Relaxed structures from a DFT study of O on As's site at the perfect screw dislocation in GaAs (F-43m)

They can include metastable forms and reference structures, such as a clean host or a free molecule. Learned potentials proposed many of the starting structures, and made any amorphous part.

The defect in the dipole's cell (As287Ga288O, charge -1), relaxed in r2SCAN:
576
Lattice="21.2493 -19.6576 2.0034 20.655 19.6576 -2.0062 0 0 16.0337" pbc="T T T"
Ga 30.1 10.224 -0.96
As 13.839 9.36 -0.768
Ga 13.84 6.904 -0.686
As 27.772 9.458 -0.737
Ga 16.15 10.201 -0.616
Ga 23.126 10.257 -0.56
As 16.143 12.662 -0.601
Ga 25.431 13.56 -0.592
As 18.514 6.121 -0.504
As 25.464 6.17 -0.539
Ga 20.825 6.96 -0.479
As 20.813 9.416 -0.53
As 23.118 12.715 -0.511
Ga 18.458 13.48 -0.49
Ga 18.547 3.668 -0.355
As 18.435 15.933 -0.361
Ga 20.735 16.785 -0.317
As 20.661 19.236 -0.061
Ga 40.714 0.398 -0.005
Ga 5.792 0.485 0.102
As 25.699 -3.661 0.385
Ga 14.124 -2.96 0.38
As 5.687 2.924 0.373
Ga 35.949 3.631 0.408
Ga 28.011 -2.8 0.46
Ga 8.003 3.702 0.611
As 11.854 -3.887 0.692
Ga 30.064 0.415 0.663
As 33.672 2.731 0.694
As 8.009 6.167 0.724
As 30.407 -6.92 0.82
Ga 11.81 -6.304 0.774
Ga 31.229 7.031 1.015
As 10.336 9.409 0.968
As 31.273 9.466 1.029
As 9.459 -6.976 1.124
Ga 10.33 6.949 1.053
Ga 32.716 -6.104 1.177
As 32.694 -3.629 1.232
Ga 12.668 10.184 1.194
As 12.733 2.785 1.327
As 28.901 6.272 1.286
Ga 26.611 10.286 1.307
Ga 28.837 3.849 1.436
As 15.022 6.09 1.364
As 17.325 9.385 1.408
As 24.296 9.451 1.432
As 26.614 12.746 1.367
Ga 14.984 13.453 1.404
Ga 7.046 -2.767 1.523
Ga 15.039 3.633 1.519
As 21.991 6.151 1.537
Ga 17.335 6.927 1.472
Ga 24.302 6.993 1.472
Ga 19.64 10.214 1.471
As 19.631 12.668 1.506
Ga 21.938 13.512 1.514
As 4.745 -3.638 1.576
Ga 35.02 -2.905 1.552
As 10.718 -0.57 1.659
As 19.714 2.847 1.688
As 26.591 2.895 1.657
Ga 22.018 3.694 1.681
As 21.908 15.966 1.657
As 34.943 -0.46 1.923
Ga 12.952 0.369 1.916
Ga 26.592 0.416 1.94
As 17.502 -0.458 2.022
As 24.322 -0.407 2.007
Ga 2.282 0.439 1.984
Ga 19.795 0.397 1.97
Ga 37.245 0.373 1.998
As 6.967 -0.331 2.083
As 19.951 -16.809 2.24
Ga 22.27 -15.957 2.276
As 22.193 -3.699 2.288
Ga 17.573 -2.91 2.271
Ga 24.497 -2.846 2.325
As 37.165 2.817 2.347
As 22.27 -13.504 2.43
As 19.92 -6.994 2.438
Ga 22.231 -6.15 2.44
As 15.271 -3.758 2.4
Ga 4.521 3.731 2.389
Ga 17.623 -12.744 2.488
Ga 24.586 -12.663 2.505
As 17.616 -10.288 2.54
As 24.588 -10.206 2.537
Ga 19.929 -9.448 2.486
Ga 15.281 -6.213 2.535
As 15.307 -13.575 2.606
As 26.91 -6.901 2.597
As 29.259 -3.609 2.6
Ga 10.615 -2.916 2.612
Ga 26.904 -9.355 2.669
As 9.178 3.015 2.713
Ga 12.966 -9.485 2.765
As 12.97 -7.033 2.773
Ga 29.242 -6.079 2.768
Ga 32.437 3.668 2.835
As 32.458 6.133 2.898
Ga 9.081 0.61 3.061
Ga 29.938 0.65 3.127
As 11.524 6.11 3.128
Ga 30.095 10.278 3.087
As 33.922 -7.026 3.17
Ga 8.288 -6.101 3.195
Ga 11.527 3.644 3.224
As 13.84 9.366 3.244
Ga 31.573 -2.89 3.303
Ga 13.847 6.912 3.326
Ga 27.749 7.049 3.327
As 27.767 9.496 3.3
As 8.317 -3.629 3.361
As 30.088 3.063 3.364
Ga 16.157 10.186 3.399
As 16.155 12.639 3.419
Ga 25.427 13.55 3.414
As 36.231 -3.754 3.524
As 18.507 6.114 3.507
As 25.45 6.192 3.485
Ga 20.821 6.953 3.534
As 20.81 9.41 3.48
Ga 23.124 10.25 3.453
As 23.114 12.707 3.498
Ga 18.466 13.473 3.518
Ga 3.55 -2.833 3.636
As 16.226 2.811 3.589
Ga 25.449 3.736 3.636
As 18.451 15.925 3.647
Ga 38.529 -2.911 3.666
As 23.158 2.884 3.723
Ga 18.541 3.657 3.661
Ga 20.745 16.784 3.696
As 38.487 -0.459 3.925
As 3.397 -0.393 3.968
As 20.939 -0.431 4.004
As 27.837 -0.34 3.964
Ga 16.27 0.371 3.969
Ga 23.21 0.432 3.984
Ga 33.886 0.358 4.037
Ga 40.769 0.397 3.984
As 20.673 19.233 3.965
As 13.941 -0.483 4.069
Ga 5.662 0.44 4.061
As 23.463 -16.77 4.257
Ga 18.818 -16.002 4.303
As 18.733 -3.732 4.292
Ga 21.033 -2.88 4.263
As 31.649 -0.566 4.346
Ga 21.11 -12.699 4.449
Ga 18.76 -6.185 4.437
As 25.689 -3.642 4.392
Ga 14.083 -2.928 4.388
As 5.706 2.908 4.378
Ga 35.985 3.628 4.423
As 18.8 -13.545 4.467
As 25.756 -13.474 4.516
As 21.102 -10.243 4.492
Ga 23.418 -9.401 4.527
As 16.451 -7.025 4.528
As 23.408 -6.945 4.47
Ga 27.999 -2.779 4.461
Ga 16.457 -9.479 4.564
Ga 25.724 -6.098 4.558
Ga 14.134 -12.755 4.659
Ga 28.071 -12.65 4.688
As 14.143 -10.307 4.722
As 28.075 -10.199 4.694
As 11.748 -3.664 4.679
As 33.687 2.774 4.673
Ga 7.994 3.836 4.668
As 7.985 6.256 4.747
As 30.413 -6.964 4.832
Ga 11.762 -6.149 4.779
Ga 30.403 -9.417 4.922
Ga 31.266 6.956 4.971
As 10.339 9.412 4.98
As 31.285 9.413 5.019
Ga 10.332 6.958 5.06
As 9.447 -6.925 5.157
Ga 32.768 -6.29 5.168
As 32.809 -3.873 5.218
Ga 12.674 10.168 5.225
As 28.935 6.218 5.287
Ga 26.598 10.3 5.334
As 12.724 2.735 5.368
Ga 28.926 3.769 5.426
As 15.014 6.074 5.379
As 17.324 9.375 5.425
As 26.597 12.75 5.391
Ga 14.992 13.436 5.421
Ga 35.084 -2.969 5.545
Ga 7.063 -2.813 5.503
Ga 15.034 3.61 5.541
Ga 17.33 6.917 5.487
Ga 24.298 6.994 5.499
As 24.29 9.452 5.452
Ga 19.639 10.213 5.483
As 19.633 12.67 5.521
Ga 21.943 13.516 5.526
As 4.748 -3.654 5.579
As 26.631 2.925 5.637
As 21.988 6.155 5.556
Ga 9.044 0.558 5.669
As 19.716 2.851 5.709
Ga 22.023 3.7 5.716
As 21.917 15.972 5.67
As 35.147 -0.523 5.892
Ga 26.666 0.473 5.913
As 17.497 -0.462 5.978
As 6.836 -0.389 6.017
As 24.379 -0.385 6.008
Ga 2.301 0.438 6.031
Ga 19.779 0.399 5.961
Ga 37.389 0.357 5.981
Ga 12.855 0.329 6.133
As 20.014 -16.812 6.266
Ga 22.311 -15.961 6.291
As 22.202 -3.687 6.303
Ga 17.563 -2.911 6.271
Ga 24.506 -2.829 6.341
As 37.214 2.797 6.337
As 22.287 -13.506 6.44
As 15.263 -3.763 6.385
Ga 4.533 3.731 6.377
Ga 17.629 -12.738 6.497
Ga 24.596 -12.662 6.517
As 24.588 -10.209 6.546
Ga 19.936 -9.441 6.499
As 19.925 -6.986 6.452
Ga 15.279 -6.216 6.535
Ga 22.237 -6.141 6.453
As 15.316 -13.573 6.613
As 17.623 -10.282 6.554
As 26.901 -6.928 6.598
As 29.227 -3.656 6.58
As 9.169 2.873 6.645
Ga 12.959 -9.48 6.747
Ga 26.907 -9.382 6.671
As 12.961 -7.027 6.727
Ga 29.226 -6.111 6.766
Ga 10.612 -3.016 6.828
Ga 32.428 3.63 6.797
As 31.651 -0.591 6.919
As 32.467 6.093 6.89
Ga 31.581 -3.024 7.113
As 10.698 -0.59 7.082
As 11.507 6.107 7.133
Ga 30.116 10.211 7.096
As 33.932 -7.051 7.22
Ga 8.268 -6.107 7.235
Ga 11.48 3.646 7.2
Ga 13.839 6.898 7.339
Ga 27.776 7.034 7.313
As 13.839 9.351 7.265
As 27.775 9.477 7.301
As 8.274 -3.649 7.411
As 30.12 2.911 7.353
Ga 16.154 10.184 7.414
As 16.151 12.638 7.443
Ga 25.427 13.562 7.437
As 36.247 -3.774 7.549
As 18.511 6.124 7.521
As 25.475 6.181 7.495
Ga 20.823 6.963 7.549
As 20.81 9.419 7.495
Ga 23.122 10.262 7.467
As 23.114 12.719 7.515
Ga 18.461 13.472 7.533
Ga 3.563 -2.826 7.645
As 16.245 2.815 7.61
Ga 38.542 -2.933 7.675
As 23.212 2.889 7.739
Ga 18.544 3.67 7.675
Ga 25.536 3.724 7.675
As 18.442 15.924 7.672
Ga 20.739 16.779 7.708
Ga 33.836 0.268 7.833
As 38.51 -0.489 7.948
As 3.493 -0.381 7.996
As 20.927 -0.42 8.01
As 27.746 -0.406 7.954
Ga 16.43 0.379 7.979
Ga 23.221 0.435 7.98
Ga 40.769 0.392 8.002
As 20.664 19.229 7.971
As 14.189 -0.507 8.061
Ga 5.795 0.484 8.123
Ga 29.94 0.587 8.233
As 23.48 -16.769 8.281
Ga 18.85 -15.997 8.308
As 18.724 -3.723 8.3
Ga 21.028 -2.871 8.272
Ga 18.753 -6.179 8.447
As 25.696 -3.659 8.395
Ga 14.124 -2.958 8.401
As 5.687 2.924 8.393
Ga 36.004 3.581 8.388
As 18.811 -13.545 8.471
As 25.762 -13.471 8.531
Ga 21.118 -12.699 8.454
As 21.108 -10.245 8.499
Ga 23.421 -9.402 8.537
As 16.441 -7.02 8.538
As 23.41 -6.95 8.478
Ga 28.016 -2.821 8.487
Ga 16.447 -9.478 8.574
Ga 25.726 -6.109 8.565
As 33.716 2.681 8.574
Ga 8.002 3.703 8.63
Ga 14.134 -12.758 8.663
Ga 28.069 -12.628 8.734
As 14.127 -10.293 8.728
As 28.075 -10.181 8.721
As 11.854 -3.885 8.714
As 8.009 6.168 8.743
As 30.407 -6.95 8.837
Ga 11.811 -6.301 8.799
Ga 30.408 -9.406 8.934
Ga 31.327 6.87 9.005
As 10.334 9.413 8.992
As 31.312 9.355 9.044
Ga 10.329 6.953 9.074
As 9.465 -6.983 9.16
Ga 32.736 -6.193 9.163
As 32.754 -3.747 9.182
Ga 12.663 10.197 9.223
As 12.727 2.786 9.347
As 28.962 6.243 9.286
Ga 26.613 10.284 9.341
Ga 29.086 3.824 9.43
As 15.017 6.095 9.391
As 17.321 9.384 9.44
As 26.615 12.745 9.395
Ga 14.97 13.466 9.43
Ga 35.059 -2.954 9.538
Ga 7.042 -2.765 9.548
Ga 15.032 3.637 9.542
Ga 17.331 6.928 9.498
Ga 24.307 6.995 9.498
As 24.296 9.453 9.456
Ga 19.635 10.218 9.496
As 19.624 12.672 9.536
Ga 21.932 13.515 9.54
As 4.741 -3.636 9.602
As 21.995 6.152 9.561
As 10.714 -0.568 9.678
As 19.723 2.849 9.714
As 26.759 2.897 9.662
Ga 22.032 3.694 9.714
As 21.9 15.967 9.688
As 34.985 -0.514 9.847
Ga 37.282 0.315 9.935
Ga 12.947 0.371 9.937
As 24.364 -0.394 10.019
Ga 2.283 0.437 10.011
Ga 19.8 0.4 10.007
Ga 26.651 0.42 9.958
As 17.505 -0.457 10.05
As 6.963 -0.329 10.108
As 20.022 -16.816 10.278
Ga 22.317 -15.953 10.307
As 22.207 -3.691 10.305
Ga 17.573 -2.91 10.295
Ga 24.516 -2.837 10.346
As 37.209 2.753 10.31
As 15.271 -3.76 10.422
Ga 4.53 3.735 10.416
As 22.282 -13.5 10.454
Ga 17.621 -12.757 10.498
Ga 24.593 -12.657 10.527
Ga 19.932 -9.45 10.503
As 19.924 -6.993 10.456
Ga 22.236 -6.144 10.458
As 15.313 -13.607 10.608
As 17.62 -10.297 10.556
As 24.595 -10.2 10.557
As 26.922 -6.893 10.609
Ga 15.28 -6.216 10.558
As 29.304 -3.595 10.578
Ga 10.613 -2.915 10.632
Ga 26.909 -9.347 10.686
Ga 30.123 0.587 10.73
As 9.175 3.018 10.733
Ga 12.966 -9.492 10.785
As 12.97 -7.04 10.796
Ga 29.254 -6.057 10.775
Ga 32.741 3.413 10.842
As 32.545 5.954 10.937
Ga 31.656 -2.774 11.122
Ga 9.079 0.613 11.082
As 11.522 6.117 11.148
Ga 30.117 10.23 11.076
As 33.908 -7.011 11.21
Ga 8.29 -6.103 11.219
Ga 11.524 3.649 11.244
Ga 27.787 6.997 11.33
As 13.829 9.39 11.275
As 27.786 9.456 11.312
As 8.316 -3.631 11.383
As 30.315 2.946 11.376
Ga 13.84 6.929 11.35
Ga 16.148 10.205 11.424
As 16.136 12.661 11.449
Ga 25.424 13.551 11.433
As 18.505 6.113 11.525
As 25.475 6.173 11.492
Ga 20.818 6.955 11.549
As 20.808 9.411 11.499
Ga 23.12 10.252 11.471
As 23.113 12.708 11.517
Ga 18.449 13.487 11.543
As 36.205 -3.738 11.564
As 16.222 2.809 11.605
Ga 25.531 3.713 11.621
Ga 38.509 -2.911 11.688
Ga 3.543 -2.832 11.662
As 23.215 2.88 11.731
Ga 18.535 3.656 11.676
As 18.421 15.94 11.682
Ga 20.721 16.788 11.722
As 38.444 -0.463 11.947
As 28.001 -0.312 11.902
Ga 33.916 0.521 11.868
O 34.093 2.536 11.927
As 31.73 -0.538 12.035
As 3.39 -0.393 11.998
As 20.979 -0.427 12.028
Ga 16.265 0.369 11.989
Ga 23.269 0.427 12.012
Ga 40.732 0.387 12.003
As 20.637 19.237 11.993
As 13.937 -0.486 12.088
Ga 5.655 0.443 12.086
As 23.475 -16.771 12.295
Ga 18.841 -16.012 12.314
As 18.742 -3.734 12.31
Ga 21.045 -2.878 12.282
Ga 35.815 3.401 12.276
As 25.732 -3.627 12.397
Ga 14.079 -2.932 12.406
Ga 28.055 -2.744 12.447
As 5.708 2.912 12.404
As 18.79 -13.561 12.482
As 25.762 -13.469 12.537
Ga 21.103 -12.703 12.468
As 21.101 -10.247 12.509
Ga 23.419 -9.397 12.545
As 16.454 -7.036 12.546
As 23.418 -6.94 12.485
Ga 18.762 -6.189 12.455
Ga 16.457 -9.492 12.581
Ga 25.738 -6.084 12.57
Ga 14.146 -12.776 12.666
Ga 28.076 -12.639 12.708
As 14.148 -10.327 12.735
As 28.081 -10.186 12.712
As 11.746 -3.671 12.697
Ga 7.997 3.842 12.69
As 30.416 -6.928 12.847
Ga 11.759 -6.157 12.795
As 7.988 6.265 12.765
Ga 30.405 -9.384 12.938
Ga 31.271 6.894 12.939
As 10.338 9.436 12.996
As 31.292 9.367 13.017
Ga 10.334 6.976 13.077
As 9.454 -6.96 13.163
Ga 32.752 -6.175 13.188
As 32.731 -3.751 13.204
Ga 12.661 10.226 13.247
As 28.962 6.13 13.293
Ga 26.603 10.285 13.332
As 12.723 2.735 13.383
Ga 29.021 3.66 13.438
As 15.013 6.076 13.392
As 17.322 9.38 13.438
As 26.6 12.738 13.398
Ga 14.957 13.509 13.429
Ga 7.062 -2.809 13.518
Ga 34.988 -2.838 13.526
Ga 17.328 6.921 13.501
Ga 24.302 6.984 13.496
As 24.293 9.443 13.458
Ga 19.637 10.218 13.498
As 19.629 12.674 13.535
Ga 21.94 13.518 13.541
As 4.747 -3.653 13.599
As 26.685 2.902 13.643
Ga 15.031 3.611 13.554
As 21.99 6.149 13.561
Ga 9.044 0.561 13.687
As 19.719 2.846 13.71
Ga 22.027 3.694 13.701
As 21.914 15.974 13.684
As 35.014 -0.361 13.892
Ga 26.824 0.455 13.907
As 17.503 -0.467 13.989
As 6.836 -0.387 14.035
As 24.486 -0.384 14.026
Ga 37.305 0.343 14.013
Ga 19.788 0.394 13.97
Ga 12.85 0.329 14.149
Ga 2.274 0.437 14.054
As 19.989 -16.821 14.297
Ga 22.293 -15.964 14.318
As 22.221 -3.69 14.316
Ga 17.564 -2.916 14.284
Ga 24.535 -2.831 14.348
As 37.049 2.782 14.321
As 15.263 -3.77 14.4
Ga 4.524 3.733 14.396
As 22.281 -13.509 14.458
Ga 17.564 -12.822 14.512
Ga 24.594 -12.659 14.534
Ga 19.912 -9.472 14.514
As 19.92 -7.007 14.468
Ga 15.276 -6.225 14.549
Ga 22.236 -6.15 14.467
As 15.232 -13.728 14.61
As 17.593 -10.34 14.569
As 24.592 -10.204 14.563
As 26.914 -6.908 14.614
As 29.254 -3.595 14.595
Ga 26.912 -9.365 14.687
As 12.958 -7.042 14.74
As 9.172 2.876 14.663
Ga 12.958 -9.499 14.753
Ga 29.236 -6.053 14.778
Ga 10.611 -3.018 14.841
As 32.415 6.21 14.97
Ga 31.579 -2.791 15.141
As 10.696 -0.591 15.098
As 31.595 -0.368 15.067
As 11.509 6.112 15.146
As 33.898 -6.975 15.247
Ga 8.268 -6.112 15.231
Ga 11.483 3.648 15.215
Ga 27.769 7.009 15.304
As 8.274 -3.654 15.417
As 36.172 -3.682 15.545
Ga 32.058 3.898 15.486
As 16.247 2.812 15.617
As 29.951 2.799 15.556
Ga 25.497 3.711 15.646
Ga 38.49 -2.901 15.704
Ga 3.56 -2.824 15.659
As 23.185 2.878 15.727
As 38.435 -0.457 16.002
As 3.489 -0.38 16.006
As 20.942 -0.426 16.012
Ga 33.697 0.286 15.981
Ga 16.43 0.375 15.986
Ga 23.246 0.424 15.967
As 14.188 -0.509 16.071
As 27.827 -0.375 16.059
As 23.466 -16.769 16.303
Ga 18.733 -16.009 16.297
As 18.726 -3.73 16.312
Ga 21.032 -2.876 16.279
As 18.78 -13.559 16.488
As 25.762 -13.469 16.547
Ga 21.097 -12.711 16.466
As 21.096 -10.256 16.515
As 23.408 -6.955 16.495
Ga 18.75 -6.187 16.459
Ga 16.439 -9.492 16.584
Ga 23.413 -9.408 16.551
As 16.438 -7.031 16.551
Ga 25.725 -6.11 16.578
Ga 14.135 -12.789 16.674
As 14.119 -10.315 16.736
As 28.078 -10.171 16.737
Ga 28.07 -12.621 16.751
Ga 30.409 -9.384 16.951
